DFT results

| Formula | Space group | Case | Functional | Remark | Result |
|---|---|---|---|---|---|
| amorphous indium gallium zinc oxide with an atomic ratio of In:Ga:Zn = 4:1:1 | - | O atom (bonded to 3 In at 2.07 to 2.23 Å), non-defective cell, melt-quench realization 2 | LAK on r²SCAN geometries | such values missed their lab check; a learned potential made the glass | quadrupole coupling C_Q of ¹⁷O 4.56 MHz |
| cobalt disilicide (CoSi2) | No. 225 | Ag diffusing by the vacancy mechanism, at a Si lattice site with a paired Si vacancy, rich limits bounded by the pure elements or by spontaneously forming vacancies, no competing compounds included | optB86b-vdW on r²SCAN geometries | the same calculation in r2SCAN missed its lab check; a structure wasn't relaxed in its final electronic state; an upper bound; diffusion in real samples may be far faster | activation energy of diffusion with equilibrium vacancies (Co-rich) 2.23 eV; activation energy of diffusion with equilibrium vacancies (Si-rich) 2.90 eV |
| bond-breaking step that turns adsorbed C2H5 into adsorbed CH3CH plus hydrogen adatom on Al/Co-terminated CoAl(110) | - | - | harmonic transition-state theory on optB88-vdW//rev-vdW-DF2 | the same calculation in rev-vdW-DF2 missed its lab check on barriers | log10 of the forward rate constant in s⁻¹ (200 °C) 10.6; log10 of the forward rate constant in s⁻¹ (300 °C) 11.0; log10 of the forward rate constant in s⁻¹ (400 °C) 11.3; log10 of the backward rate constant in s⁻¹ (300 °C, per site at unit coverages) 6.1 |
| baddeleyite-type hafnium oxide | - | substitutional Cu on the Hf site (CuHf), charge 0, spin 1/2, about C1 symmetry, nucleus: Cu with 4 O at 1.81 to 1.89 Å, part of the defect, 3.06 Å from the atom with the most spin | r²SCAN on HSE06 geometries | a lower, rearranged state exists | net spin on the atom (in its Voronoi cell) 0.002 electrons |
| the reaction SiF2CH3* → CH3* + SiF2* on W(110) | - | - | harmonic transition-state theory on optB88-vdW//rev-vdW-DF2 | the same calculation in rev-vdW-DF2 missed its lab check on barriers | log10 of the forward rate constant in s⁻¹ (200 °C) 5.0; log10 of the forward rate constant in s⁻¹ (300 °C) 6.2; log10 of the forward rate constant in s⁻¹ (400 °C) 7.1; log10 of the backward rate constant in s⁻¹ (300 °C, per site at unit coverages) 5.3 |
| (110) In0.5Ga0.5As capped with Al2O3 | - | mean line of the regular In atoms inside the In0.5Ga0.5As in a stack | r²SCAN ΔSCF on HSE06 geometries | one small model of the interface; the alloy is an ordered stand-in | difference of the In 3d binding energy from that of gaseous InCl3 (the solid's counted from the valence band maximum of In0.5Ga0.5As, and the gas's from the vacuum level) -9.27 eV |
| amorphous Ga-Zn-O with Ga:Zn = 1:2 | - | Zn atom (bonded to 4 O; 2.49 Å from the defect) at interstitial H (charge -1; as a hydroxyl; nearest metals Zn at 2.5 Å, Zn at 2.7 Å, Zn at 2.8 Å, Ga at 2.9 Å and Ga at 3.0 Å) | HSE06 on r²SCAN geometries | such values missed their lab check; a learned potential made the glass; it may ionize in a larger cell; metals trap two of the electrons, and in HSE06 such forms are almost never as stable as charge +1 | quadrupole coupling C_Q of ⁶⁷Zn 13.5 MHz |
| amorphous Al2O3 surface with an OH density of 7.2 nm⁻² | - | benzenethiol adsorbed, cell footprint 1.11 nm² | rev-vdW-DF2//r²SCAN+rVV10 | not checked against measurements; one patch of a glass that a learned potential made; the slab has a lower form | molecular adsorption energy (negative if bound) -0.98 eV |
| amorphous indium gallium zinc oxide with an atomic ratio of In:Ga:Zn = 1:1:2 | - | O atom (neighbours Ga at 1.89 Å (which has 4 O), Zn at 1.99 Å (4 O), In at 2.07 Å (5 O), Zn at 2.29 Å (5 O)), non-defective cell, melt-quench realization 1 | r2SCAN | not checked against measurements; a learned potential made the glass | initial-state O 1s binding-energy shift (relative to its element's mean in the defect-free film) 0.17 eV |
| amorphous In-Zn-O with In:Zn = 1:3 | - | H atom (neighbours Zn at 1.73 Å (which has 4 O), Zn at 2.13 Å (5 O); nearest O at 2.12 and 2.66 Å) with the most spin in its sphere at interstitial H (charge 0; as H on metal; nearest metals Zn at 1.7 Å, Zn at 2.1 Å, Zn at 2.8 Å, Zn at 3.0 Å and Zn at 3.1 Å) | LAK on r²SCAN geometries | a learned potential made the glass; the structure isn't a minimum in HSE06; this form is never the stable one in HSE06 | isotropic ¹H hyperfine coupling 874 MHz; principal ¹H hyperfine value (smallest in size) 872 MHz; principal ¹H hyperfine value (middle in size) 875 MHz; principal ¹H hyperfine value (largest in size) 876 MHz |
| adsorbed TiI2 + adsorbed H → adsorbed TiI + adsorbed HI on Al-terminated Al3Ti(110) | - | - | RPBE//rev-vdW-DF2 | this method puts whole depositions too far uphill | reaction energy (each species adsorbed separately) 1.61 eV |
| NiSi | Pnma | free-standing 0.84 nm thick (001) film, 12 atomic layers, both faces Si-terminated and cut 0.59 Å above the next Ni layer, 300 K, current along [100] | r2SCAN | not checked against measurements; a slightly lower magnetic state may exist | ballistic conductance per width 5.35 G₀/nm; ballistic conductance per cross-sectional area 0.496 ×10¹⁵ S/m²; ratio to the bulk's ballistic conductance per area 0.766; ratio to the bulk's conductivity (at the same constant relaxation time) 0.432 |